CsCa$_3$I$_6$ [No. 2]; r2SCAN+rVV10; total magnetic moment per atom: 0.0 Bohr magnetons per atom
GdGaAl [No. 44]; r2SCAN; total magnetic moment per atom: 2.6 Bohr magnetons per atom